OH-terminated α-cristobalite SiO2(101) with 4.9 single Si-OH groups per nm², band of the O-H stretch of weakly hydrogen-bonded OH bonded to Mg and Si (one mode per cell) at the reacting site after the step Mg-O-H* + Hf(NMe2)4 → Mg-O-Hf(NMe2)3* + HNMe2 (earlier: MgCp2 binds at O-H and loses Cp as CpH, then H2O replaces the grafted group's Cp with OH, releasing CpH), cell area 1.6 nm²
functional: rev-vdW-DF2
remark: not checked against measurements; the product may have lower forms
IR intensity per cell with the field normal to the surface: 2.0 km/mol